Formula & Space group & System & Functional & Remark & Result \\
\hline
HfVO4 & C2/m, #12 & (100) facet, d_slab = 12.1 Å & vdW-DF-cx & doubtful: it includes the strain energy of another functional's geometry & E_surf 1.1 J m-2 \\
Ta4B3Sn & P63/mmc, #194 & neutral Sn on the Ta site (6-fold site), supercell size: 48 atoms, reference: pure elements & r2SCAN+SOC & - & energy of formation 6.4 eV \\
TlMnCl3 & Pnma, #62 & - & HSE12s & - & magnetization M 1.0 μ_B/atom \\
Mg4Au2Ag3 & P-3m1, #164 & neutral Mg on the Ag site (8-fold site), supercell size: 36 atoms, reference: pure elements & PET-OMat-S (machine-learned potential) & - & energy of formation 0.2 eV \\
Ba3Sc2Bi4 & C2/m & (010) surface, 4.9 Å film & DFT-PBEsol & - & CBM depth below vacuum 2.8 eV \\
ordered W0.5Mo0.5S1.5Te0.5 & Pm, #6 & 2D sheet, 2-layer stack & TASK & - & CBM depth below vacuum 4.4 eV \\
post-perovskite NaZnF3 & - & neutral vacant F site (site 1 of 2), 30-atom supercell & DFT-HSE06 & doubtful & total spin magnetic moment of the cell 1 Bohr magnetons \\
HfZrTiTe6 & P3m1 & Bi substituting for Hf, 1 in 4 & r2SCAN-L & doubtful: it includes the strain energy of another functional's geometry & substitutional energy 3.0 eV \\